crystal; symmetry; case; theory; result
cubic Ca6 Se8 Zr1; Fm-3m; (001)-plane biaxial strain: -2.25%; HSE; lowest optical phonon at the zone centre (negative if imaginary) 72.69 cm⁻¹
trigonal F6 Hg1 In1 Rb1; P312; -; r²SCAN; formation energy -2.46 eV/atom
tetragonal Ge4 Nb1 V4 Zr3; I4mm; -; GGA-PBEsol; volume 16.0 Å³/atom
orthorhombic Rh2 Ta1; Cmmm; (001)-plane biaxial strain: +1.6%; GGA-PBEsol; volume 14.9 Å³/atom